Calculated properties

PW91 predicts that a (100) slab of In3Cu5O4 in P2, monoclinic (4.5 Å film) (remark: doubtful: it includes the strain energy of another functional's geometry) has an E_surf of 0.41 J/m^2.
DFT-PBE predicts that Ir_Pt (6-fold site) in KPt2Se3 in R-3m, rhombohedral (1 in 8) (remark: doubtful) has a ΔE_sub of 0.94 eV.
rev-vdW-DF2 predicts that a (11-20) slab of GaAl2PAs2 in P3m1, trigonal (7.9 Å film) (remark: doubtful: it includes the strain energy of another functional's geometry) has an E_surf of 0.87 J/m^2.
PET-OMAD-S (machine-learned potential) gives SrSi2 in P-3m1, trigonal a wavenumber of the lowest-lying optical phonon at the Brillouin zone centre (negative if imaginary) of 158.1 cm⁻¹.
PBE+D3 gives P_C in a sheet of C (12.5% P) (remark: doubtful: the moment doesn't fit the electron count, so bands are partly filled on this k-mesh) a total magnetic moment per cell of 0.755 μ_B and a largest local magnetic moment (spin contribution) of 0.182 μ_B.
WC gives Fe3PdN in Pm-3m, cubic a net magnetic moment μ of 1.64 μB/atom.
DFT-PBE predicts that a (0001) slab of Sr3CrN3 in P6_3/m, hexagonal (13.1 Å film) (remark: doubtful) has an E_surf of 0.62 J/m^2.
DFT-PBE gives Si_P in wurtzite BP (1 in 18) a ΔE_sub of 1.62 eV.
DFT-PBEsol gives a (100) slab of Ni2GaSb in Pmn2_1, orthorhombic (3.7 Å film) a ⟨d_NN⟩ of 2.392 Å, a film thickness t from the outermost nuclear positions of 2.970 Å and a shortest interatomic contact of 2.359 Å.
rev-vdW-DF2 predicts that As substituting for Se (next to 1 Hg and 5 Sn) in SnHgSeTe in Pm (under -1.6% of biaxial strain in the (100) plane ({100} on the underlying tetragonal axes), 25% As) has a density of states within about 0.4 eV of the Fermi energy of 0.386 states/eV per atom.
DFT-PBE predicts that neutral Mn_Au in AuMn in Pm-3m, cubic (32-atom cell) has a density of states within about 0.4 eV of the Fermi energy of 0.677 states/eV per atom, a spin polarisation of the electronic states near the Fermi level of -10.63 %, a total magnetic moment per cell of 3.637 μ_B and a largest local magnetic moment (spin contribution) of 3.726 μ_B.
DFT-r2SCAN predicts that a (110) slab of OsRuAl4 in C2/m, monoclinic (11.8 Å film) (remark: doubtful: it includes the strain energy of another functional's geometry) has an E_surf of 2.57 J/m^2.
DFT-PBE predicts that the (001) surface of RuIn3 in P42/mnm (7.2 Å film) has a workfunction of 4.13 eV.
DFT (LDA) predicts that Tl_Rb (site 1 of 2) in Rb2CaSnCl6 in R3, rhombohedral (1 in 6) has a theoretical widest gap in the density of states around E_F of 3.318 eV and a theoretical E_LUMO − E_HOMO of 3.318 eV.
SevenNet-l3i5 (machine-learned potential) gives HfTaO4 in P4/mmm, tetragonal a volume per atom of 10.8 Å3/atom.
DFT-r2SCAN predicts that ZrSiO in P4/nmm, tetragonal has a unit cell dimension a of 3.297 Å and a length of lattice vector c of 7.305 Å.